At the r²SCAN level, the (121) surface of Sc5Pd4Pt5ZnSn4 (I-4) shows a surface energy per unit area of 1.31 J/m2.